DFT results

In the lab, unstrained Ni (fcc, Fm-3m) shows a saturation moment per atom of 0.604 μB. hcp nickel [No. 194] (+4.5% shear strain between [1-100] and [11-20]) was studied in r2SCAN+rVV10, where its magnetic moment per atom equals 0.68 μB per atom. Cl5 Cu1 Fr2 [No. 123] was studied in MVS, where its magnetic moment per atom equals 0.15 μB per atom. BaMn2Sb2O [P4/mmm] (on the lattice of BaMn2As2O) was studied in HSE06, where its magnetic moment per atom equals 0.00 μB per atom. Within TASK, SrMoF6 [R-3] is found to have a magnetic moment per atom of 0.25 μB per atom. Mn1 O4 Pd1 [No. 2] was studied in PBEsol+SOC, where its magnetic moment per atom equals 0.00 μB per atom. Within r2SCAN, Cl2 Hg1 Mn1 [No. 12] (+1.6% biaxial strain in the (010) plane) is found to have a magnetic moment per atom of 0.00 μB per atom. Ce1 Na1 S2 [No. 166] (on the lattice of NaCeSe2) was studied in LDA, where its magnetic moment per atom equals 0.25 μB per atom. Sr6AlFeO2 [Fm-3m] (-1.5% uniaxial strain along [111]) was studied in PBEsol, where its magnetic moment per atom equals 0.19 μB per atom. Mo2 S8 Sn1 Ti1 [No. 10] was studied in rVV10, where its magnetic moment per atom equals 0.11 μB per atom. Within PBEsol, Ni2 V1 Zn1 [No. 123] (on the lattice of VRu2Zn) is found to have a magnetic moment per atom of 0.29 μB per atom. Ag1 In1 Mn1 Te3 [No. 1] was studied in MVS, where its magnetic moment per atom equals 0.00 μB per atom. Within r2SCAN, NiWO4 [P2/c] (+2% biaxial strain in the (001) plane) (remark: not the ground state) is found to have a magnetic moment per atom of 0.33 μB per atom. Within PBEsol, Cr1 Cu5 [No. 65] (remark: not the ground state) is found to have a magnetic moment per atom of 0.61 μB per atom. Mg2Mn2SiGe [Imma] was studied in r2SCAN+rVV10 (remark: not the ground state), where its magnetic moment per atom equals 1.09 μB per atom. Within HSE06, C1 Ga1 Gd3 [No. 221] is found to have a magnetic moment per atom of 4.24 μB per atom. In experiments on FePd3 (Pm-3m), the saturation moment per atom is 1 μB (Cu3Au type, approximate value). L12 FePd3 [No. 221] was studied in r2SCAN, where its magnetic moment per atom equals 1.10 μB per atom. Within LDA, Co1 Ga2 Ru1 [No. 123] (on the lattice of RuPtGa2) is found to have a magnetic moment per atom of 0.06 μB per atom. iron(III) tantalate [No. 119] (-1.2% biaxial strain in the (001) plane) was studied in HSE06, where its magnetic moment per atom equals 0.00 μB per atom. Within r2SCAN, Al2 Co6 Hf3 In1 [No. 71] is found to have a magnetic moment per atom of 0.25 μB per atom. Within PBEsol, Co2 Sb1 Si1 Y1 [No. 107] is found to have a magnetic moment per atom of 0.17 μB per atom. Within LDA, Cu2 Fe1 Se4 Si1 [No. 42] is found to have a magnetic moment per atom of 0.00 μB per atom. Within HLE17, Fe1 I4 Li1 [No. 82] (remark: not the ground state) is found to have a magnetic moment per atom of 0.83 μB per atom. Cr1 Rh2 Sn1 [No. 139] was studied in HSE03, where its magnetic moment per atom equals 0.00 μB per atom. Within PBEsol, Co1 Ni1 Pt2 [No. 10] (+2.4% biaxial strain in the (001) plane) is found to have a magnetic moment per atom of 0.80 μB per atom.